Computed values

GGA-PBEsol run on Ag2CdPbTe4 (I-42m) finished: incompressibility = 43 GPa
r²SCAN run on Al2Ga3N5 (Imm2, orthorhombic) finished: ΔH_f = -1.03 eV per atom